Simulation summary

gas-phase ion-pair formation e⁻ + SbCl2(NHMe) → SbCl2⁻ + NHMe⁺ (rearranged) + e⁻
functional: ωB97M-V//ωB97X-D3(BJ)
remark: not checked against measurements; a ground state's spin is unsure
thermochemical threshold Eth(0 K): 6.67 eV

gas-phase dissociative electron attachment e⁻ + AlCl2(NMe2) → AlCl2 + NMe2⁻
functional: PBE0-D3(BJ)//ωB97X-D3(BJ)
remark: not checked against measurements
thermochemical threshold Eth(0 K): 3.38 eV

gas-phase electron-impact dissociative ionization SnOCl + e⁻ → Cl⁺ + SnO + 2e⁻
functional: r2SCAN-D4//ωB97X-D3(BJ)
remark: not checked against measurements
thermochemical threshold Eth(0 K): 15.12 eV

the gas-phase ion-pair formation e⁻ + SiH2(OSiMe3) → SiH2⁻ + OSiMe3⁺ (rearranged) + e⁻
functional: r2SCAN-D4//ωB97X-D3(BJ)
remark: not checked against measurements
thermochemical threshold Eth(0 K): 9.40 eV

MoCl4(AsH3)⁺ formation from gas-phase MoCl5(AsH3) (e⁻ + MoCl5(AsH3) → MoCl4(AsH3)⁺ + Cl + 2e⁻)
functional: PBE0-D3(BJ)//ωB97X-D3(BJ)
remark: not checked against measurements
thermochemical threshold Eth(0 K): 10.18 eV

CHCl⁺ formation from gas-phase CH2Cl (e⁻ + CH2Cl → CHCl⁺ + H + 2e⁻)
functional: ωB97M-V//ωB97X-D3(BJ)
remark: not checked against measurements
thermochemical threshold Eth(0 K): 13.44 eV

dissociative electron ionization of gaseous InH3(CO) to InH3⁺ (as an ion–neutral complex), CO and 2 electrons
functional: CCSD(T)//ωB97X-D3(BJ)
remark: not checked against measurements
thermochemical threshold Eth(0 K): 9.84 eV

gas-phase dissociative ionization e⁻ + Hf(NMe2)3(OMe) → Hf(NMe2)2(OMe) + NMe2⁺ + 2 e⁻
functional: PBE0-D3(BJ)//ωB97X-D3(BJ)
remark: not checked against measurements; a ground state's spin is unsure; the ion is taken intact, though it has a lower isomer
thermochemical threshold Eth(0 K): 12.58 eV

gas-phase dissociative ionization e⁻ + thd → (CH3)3CC(O)CHCO + tBu⁺ + 2 e⁻, parent molecule: the neutral radical of the 2,2,6,6-tetramethyl-3,5-heptanedionato ligand
functional: r2SCAN-D4//ωB97X-D3(BJ)
remark: not checked against measurements
thermochemical threshold Eth(0 K): 7.48 eV

the gas-phase dissociative ionization e⁻ + CoBr2 → CoBr⁺ + Br + 2 e⁻
functional: CCSD(T)//ωB97X-D3(BJ)
remark: not checked against measurements
thermochemical threshold Eth(0 K): 12.23 eV

gas-phase dissociative ionization e⁻ + MoCl4(NCMe)2 → MoCl3(NCMe)2 + Cl⁺ + 2 e⁻, NCMe: acetonitrile
functional: PBE0-D3(BJ)//ωB97X-D3(BJ)
remark: not checked against measurements
thermochemical threshold Eth(0 K): 15.87 eV

the gas-phase dissociative ionization e⁻ + Ta(vinyl)Cl4 → Ta(vinyl)Cl3⁺ + Cl + 2 e⁻
functional: B2GP-PLYP-D3(BJ)//ωB97X-D3(BJ)
remark: not checked against measurements
thermochemical threshold Eth(0 K): 10.54 eV